{"compound": "BaAl2Sn2", "space_group": "P4/nmm", "system": "neutral Ba vacancy, 30-atom cell, from the pure elements", "method": "SevenNet-0 (machine-learned potential)", "remark": "doubtful: it relaxed to a cell whose proportions differ from the given one's by over 8%", "formation energy [eV]": 2.2}
{"compound": "Hf₂RuSi₂", "space_group": "C2/m", "system": "neutral hafnium monovacancy (15-fold site), 30-atom cell, from the pure elements", "method": "SOGGA", "remark": "doubtful: it includes the strain energy of another functional's geometry", "formation energy [eV]": 4.5}
{"compound": "La₂ZrPd₉", "space_group": "P4/mmm", "system": "neutral palladium monovacancy (site 4 of 4), 24-atom cell, from the pure elements", "method": "DFT (PBEsol)", "formation energy [eV]": 1.9}
{"compound": "Mo₃Se₃I", "space_group": "R3̄", "system": "neutral iodine monovacancy, 28-atom cell, from the pure elements", "method": "optB88-vdW", "remark": "doubtful: it includes the strain energy of another functional's geometry", "formation energy [eV]": 3.1}
{"compound": "PbCdSn2Se4", "space_group": "Pmmm", "system": "neutral Pb-on-Se antisite (next to 2 Cd and 4 Sn), 32-atom cell, from the pure elements", "method": "HSE06 hybrid DFT", "remark": "doubtful: it includes the strain energy of another functional's geometry", "formation energy [eV]": 2.3}
{"compound": "Hf₄SnAsN₂", "space_group": "P6̄m2", "system": "neutral nitrogen monovacancy, 32-atom cell, from the pure elements", "method": "PET-OMat-S (machine-learned potential)", "formation energy [eV]": 3.6}
{"compound": "Sc₄ZrO", "space_group": "P1̄", "system": "neutral scandium monovacancy (14-fold site), 36-atom cell, from the pure elements", "method": "r²SCAN+SOC", "remark": "doubtful: it includes the strain energy of another functional's geometry", "formation energy [eV]": 2.2}
{"compound": "Sc₂MnAgC", "space_group": "P4/mmm", "system": "neutral silver monovacancy, 30-atom cell, from the pure elements", "method": "MS0", "remark": "not the ground state; doubtful: it includes the strain energy of another functional's geometry", "formation energy [eV]": 2.1}
{"compound": "Sr₂Cu₄AlGe₃", "space_group": "P4̄m2", "system": "neutral copper monovacancy (site 2 of 3), 30-atom cell, from the pure elements", "method": "optPBE-vdW", "remark": "doubtful: it includes the strain energy of another functional's geometry", "formation energy [eV]": 0.9}
{"compound": "Cr₂RhN", "space_group": "P6̄m2", "system": "neutral chromium monovacancy, 36-atom cell, from the pure elements", "method": "SOGGA", "remark": "doubtful: it includes the strain energy of another functional's geometry", "formation energy [eV]": 2.9}
{"compound": "MgIn₂Po₄", "space_group": "I4̄", "system": "neutral polonium-on-magnesium antisite, 35-atom cell, from the pure elements", "method": "WC", "remark": "doubtful: it includes the strain energy of another functional's geometry", "formation energy [eV]": 2.6}
{"compound": "TiTcPtAl", "space_group": "F4̄3m", "system": "neutral titanium-on-aluminum antisite, 32-atom cell, from the pure elements", "method": "r2SCAN meta-GGA", "formation energy [eV]": 0.5}